First-principles data

Calculations on Hf diffusing by the vacancy mechanism in TiRu in #221 (Hf substituting for Ru together with an Ru vacancy as the initial state, whose lowest-energy solute-vacancy complex places Hf on an Ti site) with PBEsol on r²SCAN geometries (remark: the same calculation in r2SCAN missed its lab check; a structure wasn't relaxed in its final electronic state; may not be converged with the cell's size; an upper bound) yield a diffusion activation energy at constant vacancy concentration of 3.74 eV. Calculations on an N atom (in C9H24HfN3; bonded to 2 C and Hf, and to Mo of the surface) of reacted Hf(NEtMe)4 (split into C9H24HfN3 (on Mo and O) and C3H8N (on Mo)) on Mo(110), with half a layer of O in threefold hollows (2×1) (coverage 0.55 per nm²) with PBEsol ΔSCF on r²SCAN+rVV10 geometries (remark: its lab check passed, but had no case like this; other products may be lower) yield a N 1s binding energy (referenced to the Fermi level, calibrated to one measured line) of 398.26 eV. With DD-PBE0 on HSE06 geometries, we obtain for the F-Zr pair (F_O–Zr_Y) in cubic yttrium oxide in #206 (charge -1, spin 1/2, on the Y site with 6 O at a mean 2.28 Å, about C1 symmetry, nucleus: Zr with 5 O at 2.07 to 2.44 Å, part of the defect, 3.94 Å from the atom with the most spin) (remark: hardly checked against measurements for such a metal; the isotropic part lacks core polarization) an axial hyperfine parameter b of ⁹¹Zr (defined by A∥ = a + 2b) of -0.19 MHz. With r²SCAN+rVV10//rev-vdW-DF2, we obtain for CH2 on the Co/Si-terminated (100) surface of CoSi at an initial CH3 coverage of 6.8 nm⁻² (in-plane cell area 1.17 nm²) (remark: the same calculation in rev-vdW-DF2 missed its lab check on clean surfaces; the layer rearranges into a higher form than its reference, and a lower one may exist; the slab's lower magnetic state isn't used) a formation energy relative to CH4(g) and H2(g) of 1.68 eV and a change in E_ads with respect to the pristine surface (positive = less strongly bound) of 0.79 eV. Calculations on In at the Σ13 (510) symmetric tilt grain boundary about [001] in fcc Cu (on the most open Cu site of the GB, 1 solute/0.98 nm²) with DFT (r2SCAN) (remark: this method missed its lab check) yield a segregation energy relative to a substitutional site in bulk Cu (negative = favorable segregation) of -1.20 eV. With DFT (PBEsol), we obtain for a (110) superlattice of perovskite BaTiO3 and BaSnO3 (1 and 1 cation planes in turn, stress-free, space group P4mm, pseudocubic axes a ≤ b, single domain at 0 K and fixed strain) (remark: the same calculation in r2SCAN+rVV10 missed its lab check) a finite-field dielectric constant along the stacking direction between ±1 MV/cm of 32.5, an induced polarization P_ind (1 MV/cm, E ⊥ layers) of 2.79 μC/cm2 and a stored energy density ∫E dP from 0 to 1 MV/cm normal to the layers of 1.39 J/cm³. With HSE06 ΔSCF on r²SCAN geometries, we obtain for an O atom (neighbours Ga at 1.93 Å (which has 5 O), Zn at 1.98 Å (4 O), In at 2.14 Å (6 O); 3.54 Å from the defect) at an O vacancy with one H 2.0 Å away (charge -1; as H on metal; the missing O was bonded to 1 In and 2 Ga; the metals nearest to the vacant site are In at 1.5 Å, Ga at 2.0 Å, Ga at 2.6 Å, Zn at 3.3 Å and Ga at 3.4 Å) in amorphous In-Ga-Zn oxide (In:Ga:Zn = 2:3:1) (remark: not checked against measurements; a learned potential made the glass; it may ionize in a larger cell; metals trap two of the electrons, and in HSE06 such forms are almost never as stable as charge +1; without the cell's charged background, about 0.2 eV higher per unit of positive charge) a ΔBE(O 1s) relative to the O mean in the defect-free film of -0.25 eV. Calculations on the elementary step MoO(OH)Br2* + * → MoO2Br2* + H* on Mo5Si3(110) with Si termination with harmonic transition-state theory on r²SCAN+rVV10//rev-vdW-DF2 (remark: the same calculation in rev-vdW-DF2 missed its lab check on barriers; the barrier may be too low, as DFT didn't follow the whole path) yield a decadic logarithm of the forward rate coefficient in s⁻¹ at 200 °C of -0.7, a decadic logarithm of the forward rate coefficient in s⁻¹ at 300 °C of 1.7, a decadic logarithm of the forward rate coefficient in s⁻¹ at 400 °C of 3.4 and a log10 k_b (s⁻¹ per site, unit coverages) at 300 °C of 2.5. Calculations on the band of the symmetric N-C stretch of CH3 bonded to N (one mode per cell) at the reacting site before the step NMe2* + H* → HNMe2 (earlier: HNMe2 dissociates at a bond to H) on Ru(0001) (clean) (in-plane cell area of 1.0 nm²) with r²SCAN+rVV10 (remark: such values missed their lab check in r2SCAN+rVV10) yield a harmonic normal-mode frequency of 926 cm^-1 and a harmonic frequency ω of the deuterated analog (D for H) of 806 cm^-1. Calculations on gaseous IrCp(CO)(NCMe) (name: (acetonitrile)(carbonyl)(cyclopentadienyl)iridium) with PBE0-D3(BJ)//ωB97X-D3(BJ) (remark: not checked against measurements) yield an ionization energy without geometry relaxation of 7.40 eV, an adiabatic IP (cation undergoes rearrangement) of 6.20 eV and a VDE of the anion of 2.18 eV. With transition-state theory on RPBE with PBEsol's prefactor, we obtain for Al_1 on Rh(111) (remark: the same calculation in r2SCAN+rVV10 missed its lab check on barriers) a jump rate per path along the easiest diffusion direction at 25 °C of 2.8e+09 s⁻¹, a jump rate per path along the easiest diffusion direction at 100 °C of 1.2e+10 s⁻¹, a jump rate per path along the easiest diffusion direction at 250 °C of 6.4e+10 s⁻¹ and a jump rate per path along the easiest diffusion direction at 400 °C of 1.6e+11 s⁻¹. With r²SCAN+rVV10, we obtain for a short-circuited TiN(111)/Hf0.5Zr0.5O2(001)/TiN(111) capacitor with a polar Pca2_1 film and Ti-terminated electrodes (8 cation planes thick, ordered alloy, rock-salt TiN strained to fit the film, abrupt single-domain model, polarization counted from cubic fluorite, with Ta in place of the metal of the electrode's first plane at its top interface, polarized away from the top interface, planes counted from the interface that the polarization points away from) (remark: not checked against measurements; the film became distorted at an interface) a DOS at the Fermi level in cation layer 7 of 0.061 per eV per cation and a DOS at the Fermi level in cation layer 8 of 0.32 per eV per cation. With RPBE on r²SCAN+rVV10 geometries, we obtain for a short-circuited MoSi2(001)/HfO2(001)/MoSi2(001) capacitor with a ferroelectric Pca2_1 film and Si-terminated electrodes (8 cation planes thick, tetragonal MoSi2 strained to fit the film, abrupt single-domain model, polarization counted from cubic fluorite, polarized from bottom to top, with one O moved from the film's outermost layer into the electrode at the top interface, one per 52 Å², neutral cell) (remark: the same calculation in r2SCAN+rVV10 missed its lab check) a reaction energy for oxygen transfer from the film into the electrode of 4.44 eV. Calculations on the gas-phase dissociative electron attachment e⁻ + CoCp(PF3) → Co(PF3) + Cp⁻ with B2GP-PLYP-D3(BJ)//ωB97X-D3(BJ) (remark: not checked against measurements) yield a thermodynamic threshold (T = 0 K) of 1.66 eV. Calculations on a silicon vacancy close to the interface between an Al2O3 overlayer and 4H-SiC(0001) (Al2O3/4H-SiC(0001) (Si-face), interface 1, depth 0.8 Å in the 4H-SiC, coordinated by 3 C + 1 O) with hybrid DFT (HSE06) (remark: one site in one model; the defect moves or rebonds away from this site; this method missed its lab check) yield a Fermi contact coupling of 17O at the atom carrying the most spin, charge state -3 of -27.4 MHz. Calculations on cubic rocksalt (B1) ZnO doped with indium on 12.5% of the cation sites, charge-balanced by vacancies on 6.25% of the cation sites (zero stress, one Zn39In6O48 special quasirandom structure (SQS)) with HSE06 on r²SCAN+rVV10 geometries (remark: this method missed its lab check) yield a computed energy gap (counting any defect levels) of 2.50 eV. Calculations on the band of the umbrella of CH3 bonded to Si (3 modes per cell) at the reacting site after the step Ge-H* + SiMe3(NMe2) → Ge-SiMe3* + HNMe2 on H-terminated Ge(111) (one H per surface Ge atom) (in-plane cell area of 1.2 nm²) with r²SCAN+rVV10 (remark: the product may have lower forms) yield a lowest harmonic frequency in the band of 1257 cm^-1 and a ν̃_harm of the band's highest-wavenumber component of 1269 cm^-1. With DFT (r2SCAN), we obtain for C diffusion within the Σ5 symmetric tilt grain boundary with (210) boundary plane and [001] tilt axis in fcc Au (remark: this method missed its lab check) a segregation energy referenced to the solute's lowest-energy site in bulk Au (negative values favor segregation) of -0.68 eV. Calculations on N on O's site next to a vacancy of Zn in wurtzite ZnO in P63mc (charge -2, Cs symmetry, local vibrational mode: the 2nd highest of 3, mainly a stretch of Zn-N) with PBEsol at r²SCAN's lattice (remark: its lab check passed, but had no case like this) yield a mode frequency (harmonic) of 636 cm^-1. With PBE0-D4//rev-vdW-DF2, we obtain for solid Zr(C11H19O4)2(NMe2)2 (C11H19O4 has SMILES CC(C)(C)OC(=O)C=C([O-])OC(C)(C)C) (molecular crystal, sp. gr. P-1, Z(primitive) = 4, assumed isotypic with the Ti analogue) (remark: the same calculation in rev-vdW-DF2 missed its lab check on differences between like compounds) a static-lattice sublimation energy of 119.0 kJ mol⁻¹, a sublimation enthalpy at 298 K from the static energy with a −2RT correction of 114.0 kJ mol⁻¹ and a D4 vdW part of the vibrationless sublimation energy of 141.9 kJ mol⁻¹. Calculations on the product complex of the gas-phase oxygen transfer Rh(acac)(cod) + N2O → RhO(acac)(cod) + N2 (singlet; acac: acetylacetonate, cod: 1,5-cyclooctadiene) with ωB97M-V//ωB97X-D3(BJ) (remark: not checked against measurements; spin-contaminated) yield a 298 K enthalpy referenced to the isolated reactants of 32.9 kJ mol⁻¹. Calculations on V_O+S near the SiO2/4H-SiC polar-face interfaces (depth 0.9 Å from interface 1 into amorphous SiO2, 4H-SiC Si face (0001)) with hybrid DFT (HSE06) (remark: one site in one model; its rebonding leaves an atom further out short of a bond; not checked against measurements) yield a sulfur binding energy (positive when bound, relative to the free atom) for a charge-conserving reaction at q = +2 of 2.15 eV. Calculations on the sublimation 1/2 Zr2(hmds)2(NMe2)4Cl2(s) → ZrC10ClH30N3Si2(g) (molecular crystal, space group C2/c, 2 formula units per primitive cell) with rev-vdW-DF2 (remark: this method missed its lab check on differences between like compounds; this functional's sublimation energies depend on the pseudopotentials) yield a static-lattice sublimation energy of 124.6 kJ mol⁻¹ and a sublimation enthalpy at 298 K from the static energy with a −2RT correction of 119.6 kJ mol⁻¹. Calculations on a Si atom (bonded to 2 O at 1.66 to 1.75 Å, 1 N at 1.72 Å and 1 Si at 2.58 Å; 1.8 Å from the defect's centre; 1.3 Å into the amorphous Si4O5N2 from the interface) at an N vacancy (charge +1; 0.4 Å into the amorphous Si4O5N2 from the interface) in a stack of Si4O5N2 on Si(001) with hybrid DFT (HSE06) (remark: one small model of the interface; atoms move off their sites) yield a ground-state intrinsic atomic orbital (IAO) charge on the silicon atom of 1.28 e.